First-principles data

CoFeMoO$_{6}$ (P4$_{2}$nm) | r2SCAN+rVV10 | formation energy -1.7 eV/atom
Ba$_{2}$Lu$_{2}$S$_{5}$ (Cmcm) | r2SCAN+rVV10 | first-step mass loss due to S release 4.1 %